Computed values

We ran HSE06-D3(BJ)//r2SCAN+rVV10 on the reaction Al(NMe2)* + F* + Ga(NMe2)3(g) → Al(NMe2)2* + GaF(NMe2)2(g) at a top Al atom (originally bonded to 5 F) on α-phase AlF3(11-20) (surface unit cell of 1.39 nm²) (remark: not checked against measurements; a state may be metastable) and found that its reaction energy of the ligand uptake step is 0.30 eV.
We ran r2SCAN+rVV10 on the reaction Hf(HCOO)2* + F* + HCOOH(g) → Hf(HCOO)3* + HF(g) at the added Hf atom (originally bonded to 6 F) on HfF4(100) with one added HfF4 unit (1.52 nm² cell) (remark: not checked against measurements) and found that its reaction energy of the ligand uptake step is -0.14 eV.